DFT results

Crystal, Case, Functional, Remark, "Initial-state E_B(defective) − E_B(pristine) for Si 2p, averaged over 2 atoms 2.2 Å from the defect center [eV]", "Initial-state E_B(defective) − E_B(pristine) for Si 2p, averaged over 2 atoms 2.8 Å from the defect center [eV]", "Initial-state E_B(defective) − E_B(pristine) for Si 2p, averaged over 2 atoms 3.6 Å from the defect center [eV]", "Initial-state E_B(defective) − E_B(pristine) for Si 2p, averaged over 4 atoms 3.8 Å from the defect center [eV]", "Initial-state E_B(defective) − E_B(pristine) for Si 2p, averaged over 4 atoms 4.1 Å from the defect center [eV]", "Initial-state E_B(defective) − E_B(pristine) for Si 2p, averaged over 2 atoms 4.4 Å from the defect center [eV]"
diamond cubic Si, "oxygen–zinc complex (O_i–Zn_Si), charge 0", r2SCAN meta-GGA, such values missed their lab check; one k-point can split like atoms by about 0.3 eV; the frozen core may make Si's shifts 10 to 20% too large, 1.08, -0.61, 0.31, -0.04, -0.11, -0.01